AlAs (aluminium arsenide), S(As) center, charge +1, no free-carrier scattering, 1e20 defects/cm³
functional: r2SCAN + T-matrix and Boltzmann transport
remark: this method missed its lab check on dopants that give free carriers
κ_lat at room temperature with the defects modeled as pure mass disorder: 66.6 W/(m·K)

BN (boron nitride) (#216), Fe(i) center, charge +2, no free-carrier scattering, 1e20 defects/cm³
functional: HSE06 (partly with r2SCAN force constants) + T-matrix and Boltzmann transport
remark: the same calculation in r2SCAN missed its lab check on dopants that give free carriers; the defect's scattering is probably a little low; from a small supercell, whose images affect the defect strongly; rough, as a distortion around the defect is nearly unstable
κ_lat at room temperature with defect-induced IFC changes alone (defect mass set to zero): 257 W/(m·K)

ZB GaAs, bromine on the arsenic site, charge +2, no free-carrier scattering
functional: r2SCAN + T-matrix and Boltzmann transport
remark: this method missed its lab check on dopants that give free carriers; the defect's scattering is probably a little low
lattice thermal conductivity at room temperature for a defect concentration of 1 × 10¹⁷ cm⁻³: 42.5 W/(m·K)
lattice thermal conductivity at room temperature for a defect concentration of 1 × 10¹⁸ cm⁻³: 42.1 W/(m·K)
lattice thermal conductivity (LTC) with 1 × 10^19 defects/cm^3 at room temperature: 38.5 W/(m·K)
κ_latt(300 K) at a defect concentration of 1×10²⁰ cm⁻³: 24.5 W/(m·K)
κ_lat(300 K) at a defect concentration of 1×10²¹ cm⁻³: 9.76 W/(m·K)

ZnInGaO4 (IGZO) (#160), Se(O) center, ordered model, (1 Ga + 3 Zn)-coordinated O site, neutral, averaged over directions
functional: r2SCAN + T-matrix and Boltzmann transport
remark: this method missed its lab check; the real, disordered material conducts heat much less well
lattice thermal conductivity at room temperature for a defect concentration of 1 × 10¹⁷ cm⁻³: 24.8 W/(m·K)
lattice thermal conductivity at room temperature for a defect concentration of 1 × 10¹⁸ cm⁻³: 24.6 W/(m·K)
lattice thermal conductivity (LTC) with 1 × 10^19 defects/cm^3 at room temperature: 23.6 W/(m·K)
κ_latt(300 K) at a defect concentration of 1×10²⁰ cm⁻³: 19.3 W/(m·K)
κ_lat(300 K) at a defect concentration of 1×10²¹ cm⁻³: 11.9 W/(m·K)

GaN (gallium(III) nitride), Y(Ga) center, neutral, 1e20 defects/cm³, averaged over directions
functional: HSE06 (partly with r2SCAN force constants) + T-matrix and Boltzmann transport
remark: the same calculation in r2SCAN missed its lab check; from a small supercell, whose images affect the defect strongly
LTC at room temperature with a 20 nm boundary MFP: 17.7 W/(m·K)
LTC at room temperature with a 100 nm boundary MFP: 40.4 W/(m·K)
LTC at room temperature with a 1000 nm boundary MFP: 74.6 W/(m·K)

monoclinic HfO2 (P21/c), Sn on Hf's site, neutral, averaged over directions
functional: PBEsol (partly with r2SCAN force constants) + T-matrix and Boltzmann transport
remark: the same calculation in r2SCAN missed its lab check; the host's anharmonic force constants fit less well than usual
lattice thermal conductivity at room temperature for a defect concentration of 1 × 10¹⁷ cm⁻³: 13.1 W/(m·K)
lattice thermal conductivity at room temperature for a defect concentration of 1 × 10¹⁸ cm⁻³: 13.1 W/(m·K)
lattice thermal conductivity (LTC) with 1 × 10^19 defects/cm^3 at room temperature: 13.1 W/(m·K)
κ_latt(300 K) at a defect concentration of 1×10²⁰ cm⁻³: 12.5 W/(m·K)
κ_lat(300 K) at a defect concentration of 1×10²¹ cm⁻³: 9.53 W/(m·K)

Si (elemental silicon), Ti(Si) center, neutral, 1e20 defects/cm³
functional: HSE06 (partly with r2SCAN force constants) + T-matrix and Boltzmann transport
remark: the same calculation in r2SCAN missed its lab check; from a small supercell, whose images affect the defect strongly
LTC at room temperature with a 20 nm boundary MFP: 12.7 W/(m·K)
LTC at room temperature with a 100 nm boundary MFP: 23.8 W/(m·K)
LTC at room temperature with a 1000 nm boundary MFP: 37.8 W/(m·K)

MgO (magnesia), Pb(Mg) center, neutral
functional: HSE06 (partly with r2SCAN force constants) + T-matrix and Boltzmann transport
remark: the same calculation in r2SCAN missed its lab check
lattice thermal conductivity at room temperature for a defect concentration of 1 × 10¹⁷ cm⁻³: 54.8 W/(m·K)
lattice thermal conductivity at room temperature for a defect concentration of 1 × 10¹⁸ cm⁻³: 54.0 W/(m·K)
lattice thermal conductivity (LTC) with 1 × 10^19 defects/cm^3 at room temperature: 49.8 W/(m·K)
κ_latt(300 K) at a defect concentration of 1×10²⁰ cm⁻³: 33.9 W/(m·K)
κ_lat(300 K) at a defect concentration of 1×10²¹ cm⁻³: 11.7 W/(m·K)

sapphire (aluminium oxide), Nb(Al) center, charge -1, 3 unpaired electrons, no free-carrier scattering, averaged over directions
functional: PBEsol (partly with r2SCAN force constants) + T-matrix and Boltzmann transport
remark: the same calculation in r2SCAN missed its lab check on dopants that give free carriers; the defect's scattering is probably a little low; leaves out scattering by the defect's spin or reorientation
lattice thermal conductivity at room temperature for a defect concentration of 1 × 10¹⁷ cm⁻³: 36.4 W/(m·K)
lattice thermal conductivity at room temperature for a defect concentration of 1 × 10¹⁸ cm⁻³: 36.2 W/(m·K)
lattice thermal conductivity (LTC) with 1 × 10^19 defects/cm^3 at room temperature: 34.5 W/(m·K)
κ_latt(300 K) at a defect concentration of 1×10²⁰ cm⁻³: 26.0 W/(m·K)
κ_lat(300 K) at a defect concentration of 1×10²¹ cm⁻³: 12.6 W/(m·K)

InN (indium(III) nitride), indium vacancies, charge -3, no free-carrier scattering, 1e20 defects/cm³
functional: PBEsol (partly with r2SCAN force constants) + T-matrix and Boltzmann transport
remark: the same calculation in r2SCAN missed its lab check on dopants that give free carriers; the defect's scattering is probably a little low; the host's gap nearly or wholly closes in this functional; a lower structure may have been missed; this charge state may not be the stable one
in-plane (⊥ c) lattice thermal conductivity at room temperature: 30.6 W/(m·K)
c-axis lattice thermal conductivity κL at room temperature: 33.7 W/(m·K)

alpha-gallia, Hf(Ga) center, charge +1, no free-carrier scattering, averaged over directions
functional: HSE06 (partly with r2SCAN force constants) + T-matrix and Boltzmann transport
remark: the same calculation in r2SCAN missed its lab check on dopants that give free carriers; the defect's scattering is probably a little low
lattice thermal conductivity at room temperature for a defect concentration of 1 × 10¹⁷ cm⁻³: 14.7 W/(m·K)
lattice thermal conductivity at room temperature for a defect concentration of 1 × 10¹⁸ cm⁻³: 14.7 W/(m·K)
lattice thermal conductivity (LTC) with 1 × 10^19 defects/cm^3 at room temperature: 14.4 W/(m·K)
κ_latt(300 K) at a defect concentration of 1×10²⁰ cm⁻³: 12.7 W/(m·K)
κ_lat(300 K) at a defect concentration of 1×10²¹ cm⁻³: 8.06 W/(m·K)

4H-SiC (P63mc), Ca on Si's site, 4H polytype, quasi-cubic (k) Si site, charge +1, 3 unpaired electrons, no free-carrier scattering, 1e20 defects/cm³, averaged over directions
functional: r2SCAN + T-matrix and Boltzmann transport
remark: this method missed its lab check on dopants that give free carriers; leaves out scattering by the defect's spin or reorientation
κ_lat at room temperature with the defects modeled as pure mass disorder: 371 W/(m·K)

AlN (aluminium nitride), Mn(i) center, charge +1, no free-carrier scattering, 1e20 defects/cm³, averaged over directions
functional: HSE06 (partly with r2SCAN force constants) + T-matrix and Boltzmann transport
remark: the same calculation in r2SCAN missed its lab check on dopants that give free carriers; the defect's scattering is probably a little low
κ_lat at room temperature with defect-induced IFC changes alone (defect mass set to zero): 238 W/(m·K)

InP (indium(III) phosphide), F(i) center, charge -1, no free-carrier scattering, 1e20 defects/cm³
functional: HSE06 (partly with r2SCAN force constants) + T-matrix and Boltzmann transport
remark: the same calculation in r2SCAN missed its lab check on dopants that give free carriers; the defect's scattering is probably a little low
LTC at room temperature with a 20 nm boundary MFP: 4.35 W/(m·K)
LTC at room temperature with a 100 nm boundary MFP: 10.5 W/(m·K)
LTC at room temperature with a 1000 nm boundary MFP: 23.3 W/(m·K)

zinc blende aluminium phosphide (#216), C(Al) center, charge +1, no free-carrier scattering, 1e20 defects/cm³
functional: HSE06 (partly with r2SCAN force constants) + T-matrix and Boltzmann transport
remark: the same calculation in r2SCAN missed its lab check on dopants that give free carriers; the defect's scattering is probably a little low
LTC at room temperature with a 20 nm boundary MFP: 10.6 W/(m·K)
LTC at room temperature with a 100 nm boundary MFP: 21.9 W/(m·K)
LTC at room temperature with a 1000 nm boundary MFP: 41.3 W/(m·K)

bixbyite In2O3 (Ia-3), Ga on In's site, S6-symmetric In site, charge +2, no free-carrier scattering, 1e20 defects/cm³
functional: r2SCAN + T-matrix and Boltzmann transport
remark: this method missed its lab check on dopants that give free carriers; the defect's scattering is probably a little low; rough, as an atom is too loosely held to be harmonic
LTC at room temperature with a 20 nm boundary MFP: 3.07 W/(m·K)
LTC at room temperature with a 100 nm boundary MFP: 4.50 W/(m·K)
LTC at room temperature with a 1000 nm boundary MFP: 7.06 W/(m·K)

cubic diamond (carbon), Si(i) center, neutral, 2 unpaired electrons, 1e20 defects/cm³
functional: HSE06 (partly with r2SCAN force constants) + T-matrix and Boltzmann transport
remark: the same calculation in r2SCAN missed its lab check; leaves out scattering by the defect's spin or reorientation; from a small supercell, whose images affect the defect strongly
LTC at room temperature with a 20 nm boundary MFP: 58.0 W/(m·K)
LTC at room temperature with a 100 nm boundary MFP: 140 W/(m·K)
LTC at room temperature with a 1000 nm boundary MFP: 264 W/(m·K)

wurtzite beryllia (#186), Mg(Be) center, charge -2, no free-carrier scattering, 1e20 defects/cm³, averaged over directions
functional: HSE06 (partly with r2SCAN force constants) + T-matrix and Boltzmann transport
remark: the same calculation in r2SCAN missed its lab check on dopants that give free carriers; the defect's scattering is probably a little low
lattice thermal conductivity at room temperature with defect scattering from force-constant changes only: 98.7 W/(m·K)

zinc blende Ge0.5Si0.5, Be(Ge) center, ordered model, charge -2, no free-carrier scattering, 1e20 defects/cm³
functional: HSE06 (partly with r2SCAN force constants) + T-matrix and Boltzmann transport
remark: the same calculation in r2SCAN missed its lab check on dopants that give free carriers; from a small supercell, whose images affect the defect strongly; the real, disordered material conducts heat much less well
κ_lat at room temperature with the defects modeled as pure mass disorder: 86.2 W/(m·K)
lattice thermal conductivity at room temperature with defect scattering from force-constant changes only: 109 W/(m·K)

monoclinic zirconium oxide (#14), Sb(Zr) center, charge +1, no free-carrier scattering, 1e20 defects/cm³, averaged over directions
functional: HSE06 (partly with r2SCAN force constants) + T-matrix and Boltzmann transport
remark: the same calculation in r2SCAN missed its lab check on dopants that give free carriers; the defect's scattering is probably a little low; the host's anharmonic force constants fit less well than usual
lattice thermal conductivity at room temperature with defect scattering from force-constant changes only: 9.25 W/(m·K)

zinc blende boron monophosphide (#216), As(B) center, neutral
functional: r2SCAN + T-matrix and Boltzmann transport
remark: this method missed its lab check; rough, as it's largely extrapolated to long waves; rough, as its electronic state depends on the k-points
κ_lat(300 K) at a defect concentration of 1×10²¹ cm⁻³: 40.6 W/(m·K)

Ge (germanium), B(i) center, charge +1, no free-carrier scattering, 1e20 defects/cm³
functional: HSE06 (partly with r2SCAN force constants) + T-matrix and Boltzmann transport
remark: the same calculation in r2SCAN missed its lab check on dopants that give free carriers; from a small supercell, whose images affect the defect strongly
κ_lat at room temperature with defect-induced IFC changes alone (defect mass set to zero): 46.2 W/(m·K)

β-trisilicon tetranitride, C(Si) center, neutral, averaged over directions
functional: r2SCAN + T-matrix and Boltzmann transport
remark: this method missed its lab check; this method makes the pure crystal's conductivity far too high
lattice thermal conductivity at room temperature for a defect concentration of 1 × 10¹⁷ cm⁻³: 205 W/(m·K)
lattice thermal conductivity at room temperature for a defect concentration of 1 × 10¹⁸ cm⁻³: 204 W/(m·K)
lattice thermal conductivity (LTC) with 1 × 10^19 defects/cm^3 at room temperature: 198 W/(m·K)
κ_latt(300 K) at a defect concentration of 1×10²⁰ cm⁻³: 159 W/(m·K)
κ_lat(300 K) at a defect concentration of 1×10²¹ cm⁻³: 82.3 W/(m·K)